Simulation summary

HfZrO4 (P-1), Ca on Zr's site, an ordered alloy / r²SCAN / distance from the Ca atom to its nearest neighbour, O (charge 0): 2.20 Å / displacement of the Ca atom from the lattice site (charge 0): 0.19 Å / distance from the Ca atom to its nearest neighbour, O (charge -1): 2.20 Å / displacement of the Ca atom from the lattice site (charge -1): 0.12 Å
YAG (Y$_{3}$Al$_{5}$O$_{12}$), calcium replacing yttrium (Ca$_\text{Y}$) / HSE / distance from the Ca atom to its nearest neighbour, O (charge +1): 2.32 Å / displacement of the Ca atom from the lattice site (charge +1): 0.23 Å
MgAl$_{2}$O$_{4}$ spinel, calcium replacing magnesium (Ca$_\text{Mg}$) / r²SCAN / distance from the Ca atom to its nearest neighbour, O (charge +1): 2.09 Å / displacement of the Ca atom from the lattice site (charge +1): 0.07 Å / distance from the Ca atom to its nearest neighbour, O (charge 0): 2.10 Å / displacement of the Ca atom from the lattice site (charge 0): 0.01 Å
C-type La$_{2}$O$_{3}$, calcium replacing lanthanum (Ca$_\text{La}$), on the 24d site with 6 O neighbours at a mean 2.45 Å / HSE / distance from the Ca atom to its nearest neighbour, O (charge +2): 2.20 Å / displacement of the Ca atom from the lattice site (charge +2): 0.53 Å / distance from the Ca atom to its nearest neighbour, O (charge +1): 2.34 Å / displacement of the Ca atom from the lattice site (charge +1): 0.26 Å / distance from the Ca atom to its nearest neighbour, O (charge -1): 2.44 Å / displacement of the Ca atom from the lattice site (charge -1): 0.02 Å